{"compound": "rock-salt ThC", "space_group": "Fm-3m", "system": "(100) surface", "method": "DFT-r2SCAN", "work function φ [eV]": 2.86}
{"compound": "tetragonal LaMn3AlN4", "space_group": "P42/m", "method": "DFT-HSE06", "net magnetization [μ_B/atom]": 0.00}
{"compound": "triclinic PtCu2P2", "space_group": "P1", "method": "r2SCAN+rVV10", "mass per unit volume [g cm⁻³]": 9.13, "energy above the lowest-energy combination of other phases [meV atom⁻¹]": 81, "E_coh [eV atom⁻¹]": 4.69, "DOS(E_F) [per eV per atom]": 0.16}
{"compound": "rhombohedral ScTi4P5", "space_group": "R-3m", "method": "r2SCAN+rVV10", "net magnetization [μ_B/atom]": 0.00}